Compound & System & Functional & Remark & Fermi level above the amorphous Al$_2$SiO$_5$ VBM at which charge states +1 and -1 have equal formation energy [eV] & Thermodynamic transition level (+1/-1), energy below the conduction band minimum of amorphous Al$_2$SiO$_5$ [eV] \\
\hline
near-interfacial nitrogen vacancy in the Al$_2$SiO$_5$/GaN(0001) system & 3.5 Å into the GaN from interface 2, the N face, (000-1), of GaN against Al2SiO5, at a site bonded to 4 Ga & HSE & one site in one model; one charge is only metastable; this method missed its lab check & 4.21 & 1.51 \\